r²SCAN run on ScAu4ZnAl2 (space group R-3m) finished: enthalpy of formation = -0.5 eV atom⁻¹